First-principles data

ZrSiO4 [R-3m] / PBEsol / volumetric mass density 5.427 g/cc / average nearest-neighbor distance 1.958 Å / a-axis lattice constant 3.526 Å / c 15.63 Å / Si-site bond length averaged over the 8 nearest neighbours 2.021 Å; vs lab value: ZrSiO4 (zircon, I41/amd): density = 4.68 g/cm³ (298 K, approximate)
GeTiO4 [P-3m1], uniaxial strain ε = +2.25% along [11-20] / PBEsol / a-axis lattice constant 5.726 Å / c 18.86 Å / volumetric mass density 2.251 g/cc / average nearest-neighbor distance 1.755 Å / shortest Ge–X distance (X in the first shell) 1.737 Å / maximum first-shell bond length around germanium 1.750 Å